Calculated properties

Formula, Symmetry, System, Functional, Remark, Surface energy [J/m2]
C40 NbSi2, P6222, "(0001) surface, 6.6 Å film", RPBE, doubtful: it includes the strain energy of another functional's geometry, 2.1